Calculated properties

Q: What does r2SCAN+rVV10 give for the reaction O-H* + RuCp2 → O-Ru(C5H5)* + CpH (RuCp2 = bis(cyclopentadienyl)ruthenium) at a full inhibitor layer of (dimethylamino)trimethylsilane (bound by SiMe3(NMe2) + H* → SiC3H9* + C2H7N; 2.8 per nm²), less one molecule per cell, on amorphous SiO2 with 4.1 OH per nm² (1.45 nm² cell) (remark: one patch of a glass that a learned potential made; the slab has a lower form)?
A: The atoms-in-molecules (AIM) charge of the reacting O atom at the transition state is -1.45 e, the atoms-in-molecules (AIM) charge of the reacting H atom at the transition state is 0.42 e, the atoms-in-molecules (AIM) charge of the reacting Ru atom at the transition state is 0.78 e and the atoms-in-molecules (AIM) charge of the reacting C atom at the transition state is -0.18 e.

Task: estimate the r2SCAN+rVV10 result for the reaction O-H* + AlMe3 → O-AlMe2* + CH4 (AlMe3 = trimethylaluminium) at a full inhibitor layer of aniline (bound by aniline + OH* → C6H6N* + H2O; 4.5 per nm²) on amorphous Al2O3 with 7.2 OH per nm² (1.11 nm² cell) (remark: one patch of a glass that a learned potential made; the slab has a lower form).
Answer: atoms-in-molecules (AIM) charge of the reacting O atom at the transition state -1.58 e, atoms-in-molecules (AIM) charge of the reacting H atom at the transition state 0.49 e, atoms-in-molecules (AIM) charge of the reacting Al atom at the transition state 2.41 e and atoms-in-molecules (AIM) charge of the reacting C atom at the transition state -0.73 e